First-principles data

## amorphous Al2O3/bixbyite In2O3(001) interface with one nearby O atom replaced by C, at a depth of 0.4 Å in amorphous Al2O3 from interface 1
HSE06 hybrid DFT results
remark: one site in one model; a metastable level; the defect moves or rebonds away from this site; includes a wider rearrangement of the stack; this method missed its lab check
(+6/+5) charge-transition level measured from the valence-band top of bixbyite In2O3: 2.14 eV